Calculated properties

Calculations on germanium and cerium co-doped tetragonal-phase ZrO₂ (P42/nmc), at 6.25% and 6.25% of cation sites, respectively (stress-free, one quasi-random Zr28Ge2Ce2O64 cell) with GGA-PBEsol (remark: the same calculation in r2SCAN+rVV10 missed its lab check) yield an E − E_Pca2_1 of -53.4 meV per formula unit.
Calculations on an H atom (of a hydroxyl; nearest O at 0.963 and 2.44 Å; its O has Ga at 1.91 Å (which has 3 O), Ga at 2.00 Å (5 O)) at interstitial H (charge -1; as a hydroxyl; nearest metals Ga at 2.5 Å, Ga at 2.6 Å, Ga at 3.1 Å, Ga at 3.1 Å and Ga at 3.2 Å) in Ga₂O₃ (amorphous) with r²SCAN (remark: such values missed their lab check, which had only other elements; a learned potential made the glass; metals trap two of the electrons; includes a lasting rearrangement of the glass) yield a ²H quadrupolar coupling constant (C_Q) of 0.306 MHz and an asymmetry η_Q of the quadrupole coupling tensor of 0.04.
With r2SCAN+rVV10, we obtain for hexagonal La₂O₃(0001), initially bare, with 5.8 O per nm² each replaced by 2 Cl (1.20 nm² cell) (remark: a rebuilt layer, which a real surface needn't reach; from a provisional projection) a mean pre-modification ICOHP of the unbroken back bonds to O for a lifted surface La atom that binds 4 added Cl of -3.06 eV and an average ICOHP(La–O) after modification over the back bonds that remain intact for a lifted surface La bound to 4 added Cl of -4.78 eV.
Calculations on a Ga dangling bond (backed by two As and one O) with added O near the interface of Al2O3 on cation-terminated In0.5Ga0.5As(001) (0.4 Å into the In0.5Ga0.5As from interface 1, the upper cation-terminated (001) face of In0.5Ga0.5As against Al2O3) with r²SCAN (remark: one site in one model; a lower structure may be missing; the passivant also bonds to other atoms; includes a wider rearrangement of the stack; the same calculation in HSE06 missed its lab check) yield a +1/-1 CTL relative to the In₀.₅Ga₀.₅As VBM of 0.16 eV.